compound  symmetry  functional  remark  result
Rh(001) in contact with La₂SiO₅(100)  -  r2SCAN+rVV10  -  interfacial distance 2.28 Å
cubic LaPt₂(100)/cubic CdS(100) interface  -  r2SCAN+rVV10 with HSE06 band edges  this method failed a lab check: a barrier's change between two metals on one substrate  Schottky barrier to the conduction band -0.175 eV; Schottky barrier to the valence band 2.29 eV
trigonal MgI₂(0001) on ε-GaSe(0001)  -  r2SCAN+rVV10  -  work of separation 0.170 J m⁻²; smallest cross-interface atomic separation 3.85 Å; potential step due to the interface dipole -0.121 eV
Fm-3m Mg2Ge(110) on Fm-3m Li3Sb(110), fit 2  -  r2SCAN+rVV10  -  work of separation 1.56 J m⁻²; smallest cross-interface atomic separation 2.67 Å; potential step due to the interface dipole 0.0108 eV
V contact on InP(100)  -  r2SCAN with HSE06 band edges  this method failed a lab check: a barrier's change between two contacts on one III–V crystal; this method failed a lab check: a barrier's change between two nitrides or other such compounds on Si or Ge  Schottky barrier to the conduction band 0.471 eV; Schottky barrier to the valence band 0.865 eV
GaAs0.1875Sb0.8125/AlAs on In0.3625Ga0.6375As(110)  -  HSE06+SOC  -  conduction band discontinuity ΔEc (positive if higher in the second layer) 0.0764 eV; valence band discontinuity ΔEv (positive if higher in the first layer) 1.31 eV; theoretical bandgap of the first layer 0.489 eV; theoretical bandgap of the second layer 1.87 eV
hexagonal Ti(101̄0)/cubic BaZrO₃(100) interface  -  r2SCAN+rVV10 with HSE06 band edges  this method failed a lab check: a barrier's change between two metals on one substrate  Schottky barrier to the conduction band 1.13 eV; Schottky barrier to the valence band 3.55 eV
F-43m GaSb(110) on R-3c LaAlO3(11-20)  -  r2SCAN+rVV10 with HSE06 band edges  -  valence band discontinuity ΔEv (positive if higher in the film) 3.86 eV; conduction band discontinuity ΔEc (positive if higher in the film) -0.767 eV
tetragonal GeO₂(100) on rhombohedral LiTaO₃(112̄0)  -  r2SCAN+rVV10  -  work of separation 2.63 J m⁻²; smallest cross-interface atomic separation 1.80 Å; potential step due to the interface dipole 1.34 eV
hexagonal Zr(101̄0) on trigonal ZrTe₂(0001), coincidence cell 2  -  r2SCAN+rVV10  -  work of separation 1.90 J m⁻²; smallest cross-interface atomic separation 2.80 Å; work function difference (film minus the substrate) -1.33 eV
InAs/In0.25Al0.75Sb on AlAs0.25Sb0.75(001)  -  HSE06+SOC  -  conduction band discontinuity ΔEc (positive if higher in the second layer) 1.29 eV; valence band discontinuity ΔEv (positive if higher in the first layer) -0.443 eV; theoretical bandgap of the first layer 0.307 eV; theoretical bandgap of the second layer 1.15 eV
intermetallic Sc₂Mg₂Pt  I4/mmm  DFT-r2SCAN  -  G 38 GPa; modulus of elasticity 95 GPa